- spinel cobalt rhodite: HSE06 computed Eg 2.7 eV
- triclinic Ga3Ca3N5 (P-1): HSE06 computed Eg 2.9 eV
- monoclinic NbSi31 (Cm): r2SCAN computed Eg 0.3 eV
- orthorhombic WTaAgO6 (Ima2): r²SCAN+U computed Eg 2.6 eV
- monoclinic AgSr2Ge2 (C2/m): HSE06 computed Eg 0.0 eV
- Sm2Pd2Cd (P4/mbm): r²SCAN+rVV10 (remark: 4f levels left out) computed Eg 0.0 eV
- tetragonal Cd2GeSe4 (I-42m): HSE06 computed Eg 2.3 eV
- monoclinic Au7Pd5 (C2/m): r²SCAN+rVV10 computed Eg 0.0 eV
- orthorhombic SnPO4F (Pnma): HSE06 computed Eg 5.0 eV
- MgHgO2 (R-3m): HSE06 computed Eg 3.2 eV
- orthorhombic OsNb15B16 (Cmm2): r2SCAN computed Eg 0.0 eV
- tetragonal ordered MgSn0.5Ge0.5P2 (I-4): HSE06 computed Eg 2.3 eV
- MnFe3Al2 (Cmmm): r2SCAN computed Eg 0.0 eV
- tetragonal SnCd2S4 (I-42m): DD-RSH-CAM with spin-orbit coupling computed Eg 3.3 eV
- Ti3SnO8 (P2): HSE06 computed Eg 4.0 eV
- orthorhombic NiTaB2 (Pnma): r2SCAN computed Eg 0.0 eV
- BaSrZr2O6 (Cmmm): HSE06 computed Eg 4.7 eV
- triclinic Sn7Be8ZrAs12P4 (P1): r²SCANh computed Eg 1.4 eV
- rhombohedral InZnAsSe (R3m): HSE06 with spin-orbit coupling computed Eg 0.9 eV
- Y2Si4CN6 (P21/c): an optimally tuned hybrid with spin-orbit coupling computed Eg 4.8 eV
- wurtzite-kesterite ZnAg2SiS4: HSE06 computed Eg 2.9 eV [measured: optical gap = 3.28 eV]
- hexagonal AlS (aluminum monosulfide) (P63/mmc): HSE06 computed Eg 2.3 eV
- orthorhombic VSn3Ag8Te4S8 (Fmm2): HSE06 computed Eg 1.1 eV
- tetragonal FeLi2I4 (P-42m): r²SCAN+rVV10 computed Eg 0.9 eV